r2SCAN+SOC predicts that gallium-site silicon (SiGa) (5-fold site) in CaPt$_{4}$Ga$_{6}$ intermetallic (P-6m2, No. 187) (1-in-18 replacement) (remark: doubtful: it includes the strain energy of another functional's geometry) has a substitution energy E$_{sub}$ of 0.01 eV.

r2SCAN predicts that Mn substituting for Co in LaIrCoSi2 (I-4m2) (1 in 5) has a substitution energy E$_{sub}$ of 0.50 eV.

PET-OMat-S+D3(BJ) (machine-learned potential) predicts that sulfur-site arsenic (AsS) (site 2 of 3) in ordered ZrS$_{1.5}$Te$_{0.5}$ (C2/m, No. 12) (1-in-18 replacement) has a substitution energy E$_{sub}$ of 2.26 eV.

r2SCAN predicts that Fe substituting for Cu in KCuF3 (Pm-3m) (1 in 7) (remark: doubtful: the cells may be in different spin or electronic states, so their differences needn't come from the stated change) has a substitution energy E$_{sub}$ of -3.76 eV.

HSE06 predicts that silicon-site bismuth (BiSi) (site 2 of 2) in AsAuSi (P1, No. 1) (1-in-12 replacement) has a substitution energy E$_{sub}$ of 1.34 eV.

r2SCAN predicts that Al substituting for Cd (site 3 of 4) in Cd4Hg3Te7 (C2) (1 in 8) has a substitution energy E$_{sub}$ of 0.97 eV.

r2SCAN gives vanadium-site tin (Sn$_\text{V}$) in rubidium lithium vanadium sulfide (Rb$_{2}$LiVS$_{4}$) (Fddd, No. 70) (1-in-4 replacement) a substitution energy E$_{sub}$ of 3.42 eV.

BLYP gives Sc substituting for Hf in vacancy-ordered double perovskite Rb2HfCl6 (Fm-3m) (1 in 4) (remark: doubtful: it includes the strain energy of another functional's geometry) a substitution energy E$_{sub}$ of 1.74 eV.

PBEsol predicts that Mn substituting for Ni in Zr3IrNi2Zn3 (P-62m) (1 in 6) has a substitution energy E$_{sub}$ of 1.18 eV.

GAM gives Ge substituting for Ga in Zr6GaBi (Pm-3) (1 in 4) (remark: doubtful: it includes the strain energy of another functional's geometry) a substitution energy E$_{sub}$ of 0.01 eV.

HSE06 predicts that copper-site iron (FeCu) in delafossite CuO$_{2}$Sc (R-3m, No. 166) (1-in-7 replacement) (remark: doubtful: it includes the strain energy of another functional's geometry) has a substitution energy E$_{sub}$ of 0.07 eV.

r2SCAN predicts that antimony-site tin (SnSb) in ordered InAs$_{0.75}$Sb$_{0.25}$ (P1, No. 1) (1-in-4 replacement) has a substitution energy E$_{sub}$ of 1.06 eV.